First-principles data

compound, symmetry, case, theory, result
NiPt7Si8, "Pm, monoclinic", "Ga incorporated on the Pt sublattice (Ga_Pt) (site 7 of 7), 1-in-14 replacement", vdW-DF-C09, density of states within about 0.4 eV of the Fermi energy 0.310 states/eV per atom
Y4AlSe2, Cmcm, -, r2SCAN+SOC, density of states within about 0.4 eV of the Fermi energy 0.643 states/eV per atom
AuMnPd2, "P4/mmm, tetragonal", "Mg incorporated on the Mn sublattice (Mg_Mn), 25% Mg substitution", PBEsol, density of states within about 0.4 eV of the Fermi energy 0.502 states/eV per atom; spin polarization near the Fermi level 9.55 %; M_tot per cell 12.87 μ_B; largest local magnetic moment (spin contribution) 3.979 μ_B
Mo5NbW4, "P4/mmm, tetragonal", "neutral Nb vacancy (V_Nb), 40 atoms/cell", r²SCAN, density of states within about 0.4 eV of the Fermi energy 0.588 states/eV per atom
AgAl6, "R-3m, rhombohedral", "neutral native Al interstitial (Al_i), 28 atoms/cell", r2SCAN+D3(BJ), density of states within about 0.4 eV of the Fermi energy 0.315 states/eV per atom
CN7Zr8, "P4/mmm, tetragonal", "neutral N vacancy (V_N) (site 3 of 4), 32 atoms/cell", PBEsol, density of states within about 0.4 eV of the Fermi energy 0.326 states/eV per atom
Zr6Sn2O, P4/mnc, -, HSE12, density of states within about 0.4 eV of the Fermi energy 0.427 states/eV per atom
CNTa2, "P-6m2, hexagonal", "neutral native N interstitial (N_i), 32 atoms/cell", r²SCAN, density of states within about 0.4 eV of the Fermi energy 0.298 states/eV per atom
TaSn4S6Se4, P3m1, -, TASK, density of states within about 0.4 eV of the Fermi energy 0.157 states/eV per atom
Al2NTi6, "Fm-3m, cubic", -, PBEsol, density of states within about 0.4 eV of the Fermi energy 1.058 states/eV per atom
Si2Zr, "P21/m, monoclinic", -, WC, density of states within about 0.4 eV of the Fermi energy 0.295 states/eV per atom
Mg3Y3PtCuAl, P3, "neutral Y vacancy, 27-atom cell", TASK, density of states within about 0.4 eV of the Fermi energy 0.615 states/eV per atom
Mg3Rh4Ti, "R-3m, rhombohedral", -, r2SCAN+rVV10, density of states within about 0.4 eV of the Fermi energy 0.385 states/eV per atom
CuMo2Ru5, "Amm2, orthorhombic", -, r²SCAN, density of states within about 0.4 eV of the Fermi energy 0.749 states/eV per atom
CoAl6Si2, P-62m, -, MN12-SX, density of states within about 0.4 eV of the Fermi energy 0.188 states/eV per atom
NbB2, P63/mmc, -, LDA, density of states within about 0.4 eV of the Fermi energy 0.127 states/eV per atom